First-principles data

compound	symmetry	system	theory	remark	result
InAl2P3	I-4m2	+2% biaxial strain in the (001) plane, other dimensions held	PBEsol+D3	-	theoretical smallest direct gap 1.667 eV
Ga2PtRh3	P-3m1	-	PET-OMat-S (machine-learned potential)	-	volume 14.5 Å³/atom
BeMgSe3Zn	P3m1	[1-100], [0001] shear strain component = +1.2%	r²SCAN+rVV10	-	energy relative to the unstrained cell 0.189 meV/atom; shear stress 0.231 GPa
AgAu3Ti2	P4mm	lattice parameters set to Sc2Au3Ag values	LDA	-	net magnetic moment 0.07 μB/atom
BrFIIn	R3m	-	r²SCAN+rVV10	-	theoretical smallest direct gap 1.234 eV
GeMgS3SeZn	P1	-	r²SCAN	-	static dielectric constant 8.2
AsCuLi2S4	I-42m	-	r²SCAN	-	volume 19.2 Å³/atom
InBiTe2	R-3m	-	PET-MAD-S 1.6 (machine-learned potential)	without LO-TO splitting	highest zone-center phonon frequency 106 cm-1